{"compound": "HfSiO4 (hafnium silicate)", "space_group": "I4_1/amd, No. 141", "system": "Y–H complex (Y_Hf–H_i), charge +1, spin 1/2, about C1 symmetry, nucleus: O with 1 Si at 1.60 Å, 1 Hf at 2.17 Å and 1 Y at 2.33 Å, 2.55 Å from the atom with the most spin", "method": "DFT-HSE06", "a_iso(¹⁷O) [MHz]": -2.80, "uniaxial hyperfine constant b of the oxygen-17 nucleus (A∥ = a + 2b) [MHz]": -8.15, "¹⁷O quadrupolar coupling constant CQ [MHz]": -3.51, "asymmetry of the EFG tensor": 0.61, "Voronoi spin population of the atom [electrons]": 0.045, "s-orbital spin population in the atom's PAW sphere [electrons]": 0.001}
{"compound": "α-quartz silica", "system": "C–K complex (C_Si–K_i), charge 0, spin 1/2, about C1 symmetry, nucleus: O with 1 C at 1.31 Å and 1 Si at 1.62 Å, 1.31 Å from the atom with the most spin", "method": "DD-PBE0 on HSE06 geometries", "a_iso(¹⁷O) [MHz]": -73.8, "uniaxial hyperfine constant b of the oxygen-17 nucleus (A∥ = a + 2b) [MHz]": -15.2, "¹⁷O quadrupolar coupling constant CQ [MHz]": -10.2, "Voronoi spin population of the atom [electrons]": 0.086}
{"compound": "theta-alumina", "space_group": "C2/m, No. 12", "system": "Mg–Si complex (Mg_Al–Si_Al), charge +1, spin 1/2, on the Al site with 4 O at a mean 1.77 Å and the Al site with 6 O at a mean 1.93 Å, about C1 symmetry, nucleus: O with 2 Al at 1.83 to 1.96 Å and 1 Mg at 2.12 Å, with the most spin", "method": "DD-PBE0 on HSE06 geometries", "remark": "HSE06, which gave the structure, may spread the hole too far", "a_iso(¹⁷O) [MHz]": -57.9, "uniaxial hyperfine constant b of the oxygen-17 nucleus (A∥ = a + 2b) [MHz]": -129, "¹⁷O quadrupolar coupling constant CQ [MHz]": -15.0, "Voronoi spin population of the atom [electrons]": 0.863}
{"compound": "A-type lanthanum oxide", "system": "Y–O complex (Y_La–O_i), charge -1, spin 1/2, about Cs symmetry, nucleus: O with 1 O at 2.09 Å and 5 La at 2.35 to 3.22 Å, 2.09 Å from the atom with the most spin", "method": "DD-PBE0 on HSE06 geometries", "remark": "this charge is never the stable one", "a_iso(¹⁷O) [MHz]": -108, "uniaxial hyperfine constant b of the oxygen-17 nucleus (A∥ = a + 2b) [MHz]": -66.3, "¹⁷O quadrupolar coupling constant CQ [MHz]": -6.59, "Voronoi spin population of the atom [electrons]": 0.420}